Calculated properties

non-crystalline HfO₂ carrying 6.7 OH per nm² of surface, surface Hf atom (bonded to 6 O, and to F of the adsorbate; 3.1 Å below the adsorbate-free surface's top heavy atom) beside reacted CF2 (turned into CHF2 (with H from the slab, on Hf and O)), adsorbate coverage of 0.84 per nm² by PBEsol ΔSCF on r²SCAN+rVV10 geometries (remark: its lab check passed, but had no case like this; one small patch, and a learned potential made the glass; other products may be lower; less sure for a transition metal in a compound) → ΔEB(Hf 4f7/2) relative to the substrate line 0.58 eV
SiGe (F-43m) with Zn replacing 3.12% of the Ge atoms (7.3×10²⁰ cm⁻³), ordered alloy phase, periodic dopants in the neutral charge state, undoped r2SCAN lattice vectors, spin-orbit effects omitted by TASK on r²SCAN geometries (remark: not checked against measurements) → energy of the L valley above the CBM (undoped) 0.541 eV, L-valley energy relative to the conduction band edge (doped minus undoped) 0.012 eV
hydroxylated h-La₂O₃(0001) with 10.0 OH nm⁻², O atom (in C6H19N3OTa; bonded to H and Ta, and to 2 La of the surface; donating an H bond to O) of the adsorbed product of the step O-Ta(NMe2)4* + H2O → O-Ta(NMe2)3(OH)* + HNMe2 (earlier: Ta(NMe2)5 binds at O-H and loses NMe2 as HNMe2), adsorbate coverage of 0.83 per nm² by PBEsol ΔSCF on r²SCAN+rVV10 geometries (remark: not checked against measurements; one of several forms of this termination; the surface is metastable, as it has a lower form; the product may have lower forms; a little less sure, as it converged slowly) → ΔBE(O 1s) vs. gas-phase H₂O (reference O bonded to 2 H) -5.23 eV
an Al vacancy near the interface of SiO2 on the polar faces of Al0.25Ga0.75N, 3.9 Å into the Al0.25Ga0.75N from interface 2, the N face, (000-1), of Al0.25Ga0.75N against SiO2, at a site bonded to 4 N, Fermi level at the VBM of Al0.25Ga0.75N, against fcc Al by r²SCAN (remark: one site in one model; not checked against measurements) → formation energy of the defect with charge q = 0 9.25 eV, formation energy of the defect with charge q = -1 10.51 eV
the gas-phase dissociative ionization e⁻ + ScEt2(NH2) → ScEt2 + NH2⁺ + 2 e⁻ by ωB97M-V//ωB97X-D3(BJ) (remark: not checked against measurements) → thermochemical onset at 0 K 15.57 eV
nonpolar orthorhombic Pbcn HfO₂ co-doped with 3.12 cat.% Al and 3.12 cat.% Y and charge-compensated by vacancies on 1.56% of the oxygen sites, no applied stress, one SQS realization with cell contents Hf₃₀AlYO₆₃ by r²SCAN+rVV10 → CN_eff(O) 2.9, mean bond distance of O to its bonded neighbours 2.075 angstrom
bilayer of WSiGeN4 (N-Ge-N-W-N-Si-N from the bottom) on WSi2N4 in AbBcBbA CaAbAaC stacking, registry given bottom first, anions in caps, strained to a shared lattice constant a by HSE06 on r²SCAN+rVV10 geometries (remark: not checked against measurements) → computed electronic band gap 2.01 eV
clean (110) InP, reaction In(CH3)3(g) → In(CH3)2* + CH3* (dissociative adsorption; In(CH3)2 goes to the P atom and CH3 to the In atom) at two bonded surface atoms (bare In and bare P), 1.47 nm² surface cell by r²SCAN+rVV10 (remark: other bonds change too; charges from the smooth valence density) → transition-state Bader charge of the reacting phosphorus atom -0.97 e, transition-state Bader charge of the reacting carbon atom -0.35 e
Al(acac)(CH₃)₂(ads) → Al(CH₃)₂(ads) + acac(ads) on Cu(111), acac: acetylacetonate by harmonic transition-state theory on r²SCAN+rVV10//rev-vdW-DF2 (remark: the same calculation in rev-vdW-DF2 missed its lab check on barriers; DFT didn't follow the whole path) → log10 kf(200 °C) in s⁻¹ -0.6, log10 kf(300 °C) in s⁻¹ 1.8, log10 kf(400 °C) in s⁻¹ 3.5, base-10 logarithm of the per-site reverse rate constant in s⁻¹ at 300 °C and unit coverages 11.5, log10 γ at 300 °C, γ = reaction probability per gas-surface collision -7.2
clean Si(001)-2×1 with a top layer of P, neutral Sb atom on Si's site, 2.36 nm² surface cell by r²SCAN+rVV10 (remark: this method missed its lab check; a carrier lies partly on the slab's underside; a state is metallic, and so sensitive to the k-mesh) → E_seg from layer 9 to layer 2, negative if favourable -0.56 eV, segregation energy from the ninth atomic layer to the third atomic layer (between the dimer rows), negative if favorable -0.33 eV, energy to move the atom from the ninth to the fourth atomic layer in the trough between dimer rows, negative if favourable -0.22 eV, segregation energy from the ninth atomic layer to the fourth atomic layer (under a dimer row), negative if favorable 0.10 eV, segregation energy L9 → L6, negative if segregation is favoured -0.03 eV
AlN, (Mg_Al–Y_Al) defect complex, charge +1, spin 1, about C1 symmetry, nucleus: Al with 4 N at 1.85 to 1.91 Å, 1.91 Å from the atom with the most spin by HSE (remark: the isotropic part lacks core polarization) → aluminum-27 A-tensor principal value closest to zero -12.0 MHz, intermediate-magnitude principal component of A(²⁷Al) -14.1 MHz, largest-magnitude principal value of the ²⁷Al hyperfine tensor -14.5 MHz
amorphous Al₂O₃/amorphous InGaZnO₄ heterostructure, In atom (bonded to 5 O at 2.11 to 2.38 Å; 4.4 Å from the defect's centre; 0.7 Å into the amorphous Al2O3 from the interface) at an O vacancy with added H (charge +3; 3.4 Å into the amorphous Al2O3 from the interface) in a stack by HSE06 ΔSCF (remark: atoms' shifts narrowly missed their lab check; one small model of the interface; includes a wider rearrangement of the stack; atoms move off their sites; the passivant doesn't stay bonded at the defect; the band offset between the layers probably has the wrong sign) → In 3d CLS vs. mean BE inside defect-free a-InGaZnO₄ 0.89 eV
RuAl (space group Pm-3m), randomly placed Hf atoms on Al sites, 2.8 per 100 lattice sites, or 6% of the Al sites by r²SCAN on PBEsol geometries → g(EF), electronic density of states per atom at the Fermi level 0.76 states/(eV atom)
NiSi2 (space group Fm-3m), randomly placed Cu atoms on Si sites, 12.1 per 100 lattice sites, or 18% of the Si sites by r²SCAN on PBEsol geometries → g(EF), electronic density of states per atom at the Fermi level 0.29 states/(eV atom)
amorphous In-Ga-Zn oxide (In:Ga:Zn = 3:2:1), O atom (bonded to 3 In and 1 Zn; 2.92 Å from the defect) at interstitial H (charge +1; as a hydroxyl; nearest metals In at 2.4 Å, In at 2.6 Å, Ga at 3.0 Å, In at 3.1 Å and In at 3.3 Å) by r²SCAN (remark: such values missed their lab check; a learned potential made the glass) → C_Q(¹⁷O) 1.74 MHz, asymmetry parameter of the nuclear quadrupole interaction 0.88
pyridine adsorbed on bare ZrN(100), coverage 0.73 per nm², intact by r²SCAN+rVV10 → minimum C-Zr distance between adsorbate C and surface Zr 2.40 angstrom, minimum N-Zr distance between adsorbate N and surface Zr 2.21 angstrom, largest change in C-C bond length on adsorption 0.099 angstrom, maximum change in C–N bond length upon adsorption 0.075 angstrom, maximum change in C–H bond length upon adsorption 0.013 angstrom
a single Pd adatom at an A step (with a square microfacet) of Pt(111) by transition-state theory on PBEsol (remark: the same calculation in r2SCAN+rVV10 missed its lab check on barriers) → hopping rate per path along the step edge, at its foot, at 25 °C 8.1 s⁻¹, hopping rate per path along the step edge, at its foot, at 100 °C 1900 s⁻¹, hopping rate per path along the step edge, at its foot, at 250 °C 920000 s⁻¹, hopping rate per path along the step edge, at its foot, at 400 °C 2.9e+07 s⁻¹
Mo3Al (space group Pm-3n), Bi on Al's site, rich limits set by the pure elements or spontaneous vacancies, ignoring other compounds by r²SCAN (remark: not checked against measurements) → Bi impurity formation energy in the Mo-rich limit, referenced to bulk Bi 1.96 eV, Bi impurity formation energy in the Al-rich limit, referenced to bulk Bi 2.99 eV
clean (100)-oriented TiN surface, Cl atom (in Cl2Ti; bonded to Ti, and to Ti of the surface; one of 2 alike) of the adsorbed product of the step TiCl3* → TiCl2* + Cl* (earlier: TiCl4 dissociates at its bond to Cl), adsorbate coverage of 0.86 per nm² by PBEsol ΔSCF on r²SCAN+rVV10 geometries (remark: not checked against measurements; the product may have lower forms) → Cl 2p3/2 binding energy shift relative to Cl bonded to Ti in gas-phase TiCl₄ (work function of the adsorbate-free surface added) -3.76 eV
F⁻ attack on the Si-N bond of SiF₂-NH in the SiF₂NH(SiH₂NH)₃ ring, a silicon nitride cluster model, in water, 3 extra explicit H2O, [etchant] = 1 M, associative pathway by r²SCAN-D4/SMD//B3LYP-D4 (remark: this method missed its lab check) → G(reactant complex) − G(separated reactants) at 25 °C 19.8 kJ mol⁻¹, Gibbs free energy difference ΔG at 25 °C of transition state 1 (Si-O formation accompanied by H transfer) with respect to the sum of the isolated reactants 47.0 kJ mol⁻¹, Gibbs free energy of the first intermediate (adduct) relative to the separated reactants at 25 °C 21.2 kJ mol⁻¹, TS2 free energy referenced to the free reactants (H-transfer step, T = 25 °C) 37.7 kJ mol⁻¹, Gibbs free energy of the second intermediate (adduct) relative to the separated reactants at 25 °C 6.7 kJ mol⁻¹, free energy of adduct intermediate IM3 with respect to the isolated reactants at 25 °C 6.4 kJ mol⁻¹
C (space group Fd-3m), S on C's site next to S on C's site, charge +1, C2h symmetry, atom: one of the defect's two S, with 3 C and 1 S as neighbours by r²SCAN → largest principal self-force constant with all other atoms frozen 87.8 eV/Å², on-site force constant along the intermediate principal axis (all other atoms fixed) 34.4 eV/Å², self-force constant along the softest principal axis with the rest of the lattice frozen 32.8 eV/Å²
β-Si3N4(0001) with 6.0 F and 6.0 NH per nm², etch step (*N)SiF3 + H(g) → *NH + SiF3(g) (H• breaking the last Si-N back bond, from the N side; once the site has reacted with 2 HF), 1.50 nm² cell by RPBE//r²SCAN+rVV10 (remark: not checked against measurements) → reaction energy from separated reactants to separated products -0.69 eV
the reaction CH3C* → CH2C* + H* on Ir(100) by optB88-vdW//rev-vdW-DF2 (remark: not checked against measurements) → surface reaction energy ΔE, each adsorbate in its own cell 0.16 eV
short-circuited RuO₂(100)/Hf₀.₅Zr₀.₅O₂(001)/RuO₂(100) capacitor with a polar Pca2_1 film and O-terminated electrodes, 8 cation planes thick, ordered alloy, rutile RuO2 strained to fit the film, abrupt single-domain model, polarization counted from cubic fluorite, with 1/2 H added for each outermost cation at its top interface, polarized toward the top interface, planes counted from the interface that the polarization points away from by r²SCAN+rVV10 (remark: not checked against measurements; an electrode reconstructed) → Fermi-level density of states of cation layer 1 0.055 per eV per cation, Fermi-level density of states of cation layer 2 0.0034 per eV per cation, Fermi-level density of states of cation layer 3 0.00044 per eV per cation, Fermi-level density of states of cation layer 4 3.2e-05 per eV per cation, Fermi-level density of states of cation layer 5 1e-05 per eV per cation, Fermi-level density of states of cation layer 6 9.7e-05 per eV per cation
insertion channel of the gas-phase SiF₂ + WOF₄ reaction leading to WO(SiF₃)F₃ by transition-state theory with Eckart tunneling on ωB97M-V//ωB97X-D3(BJ) (remark: this method missed its lab check on rates; overstated, as the saddle lies below the reactants; may be far slower at low pressure) → log10 of the fraction of collisions leading to reaction at 100 °C (high-pressure limit) -5.2, log10 of the fraction of collisions leading to reaction at 200 °C (high-pressure limit) -5.1, log10 of the fraction of collisions leading to reaction at 300 °C (high-pressure limit) -5.1, log10 of the fraction of collisions leading to reaction at 400 °C (high-pressure limit) -5.0
initially clean Al(111) surface with Cl at a coverage of 7.3 × 10¹⁴ cm⁻², recoil ejection of Cl from the surface, Cl recoil perpendicular to and away from the surface, outermost site, 1 Cl–Al surface bond, cell area 0.83 nm², 0 K by r²SCAN molecular dynamics (remark: this method missed its lab check on differences between elements' cohesive energies) → minimum recoil kinetic energy needed to escape the surface 6.39 eV, ratio of the recoil energy threshold to the removal energy with atoms held fixed 1.27
thermal ALD of TiSi with TiI₄ precursor followed by SiH₃N(CH₃)₂ co-reactant on TiSi(210) (Si termination, cell with b < c < a), doses: 10 Pa for 2 s then 100 Pa for 10 s, with 5 s purges by a mean-field microkinetic model on rev-vdW-DF2 (worse than guessing on published processes) (remark: this model missed its lab check; some by-products' volatility is assumed; saturation is unsure, as dense layers rebuild the surface; no growth of TiSi; that may be false, as this functional puts deposition too far uphill) → net Si gain per ALD cycle at a substrate temperature of 100 °C 0.00 atoms/nm², net Ti gain per ALD cycle at a substrate temperature of 100 °C 0.00 atoms/nm², net Si gain per ALD cycle at a substrate temperature of 200 °C 0.00 atoms/nm², net Ti gain per ALD cycle at a substrate temperature of 200 °C 0.00 atoms/nm²
decomposition of MoO₂Br₂* to MoOBr₂* + O* over silicon-terminated Mo₃Si(110) with preadsorbed molybdenum (17.7 atoms/nm²), 1.35 nm² surface supercell by optB88-vdW//rev-vdW-DF2 (remark: the same calculation in rev-vdW-DF2 missed its lab check on clean surfaces' barriers; it may split as it lands; the barrier may be too high, as the path starts above the reactants' lowest state) → Ea from the adsorbed reactant 0.46 eV
Si(100)-(2×1), with one F on each dimer atom, one impact of a neutral 35 eV Ar atom, incident along the normal, aimed at a point 0.1 Å from the highest atom, which is F, on a line that passes 0.11 Å from F 1.5 Å above the top and 0.60 Å from Si at the top, slab at 0 K by r²SCAN+rVV10 on r²SCAN geometries (remark: not checked against measurements; a longer run might end differently; one trajectory, not a mean) → net impact-induced energy change after slab relaxation, counting departed species at rest and taking the unimpacted slab plus free projectile as zero 3.24 eV
first saddle point along the Si–Ge bond-breaking path for SiH₂(GeH₃)-GeH₃ (SiGe cluster model) + F⁻ in water, 6 further explicit waters, etchant at 1 mol/L, associative path; at this point: Si-F forms by B3LYP-D4/C-PCM → distance between the central Si and the leaving Ge 2.387 angstrom, magnitude of the imaginary frequency ν‡ 109 1/cm, Si-F distance (forming bond) 2.142 angstrom, entering group–reaction centre–leaving group angle 86 deg
the reaction HCOOH* → HCOO* + H* on Ru(10-15) precovered with 1.2 dmbd per nm², 1.69 nm² cell, dmbd: 2,3-dimethylbutadiene by harmonic transition-state theory on RPBE//rev-vdW-DF2 (remark: any barrier to entering the layer is left out) → base-10 logarithm of the reaction probability per incident gas molecule at 300 °C, if not blocked by the layer -0.7
(011̄2) surface of GaF₃ with one extra GaF₃ unit, reaction Ga(HCOO)* + 2 F* → GaF2(HCOO)(g) at the added Ga atom (originally bonded to 6 F), surface unit cell of 2.01 nm² by rev-vdW-DF2//r²SCAN+rVV10 (remark: not checked against measurements; a state may be metastable) → energy to desorb the etch product 2.36 eV